DFT results

8-formula-unit perovskite BaTiO3 cell containing 1 In and 1 Ta in place of Ti atoms, most stable configuration found, cell and ions fully relaxed, Cm symmetry
functional: r²SCAN+rVV10
remark: not checked against measurements
effective coordination number of Ti: 4.9
maximum titanium offset with respect to its site in the ideal structure: 0.21 Å
average length of the bonds to tantalum: 1.988 Å
minimum bond length around Ta: 1.937 Å
effective coordination number of Ta: 5.9
maximum tantalum offset with respect to its site in the ideal structure: 0.06 Å

SrTiO3–SrZrO3 perovskite superlattice with (001) orientation, 2 and 2 cation planes in turn, stress-free, space group Pmc21
functional: r²SCAN+rVV10
remark: not checked against measurements
effective coordination number of Ti: 5.1
maximum titanium offset with respect to its site in the ideal structure: 0.20 Å
average length of the bonds to zirconium: 2.081 Å
minimum bond length around Zr: 2.060 Å
effective coordination number of Zr: 6
maximum zirconium offset with respect to its site in the ideal structure: 0.09 Å